First-principles data

At the HSE06+D3 level, triclinic C$_{16}$H$_{11}$N$_{3}$ (P-1, no. 2) (under 1 GPa pressure) shows a calculated energy gap of 2.5 eV.

According to HSE06, tetragonal NiCoSn$_{4}$ (I422, no. 97) has a calculated energy gap of 0.0 eV.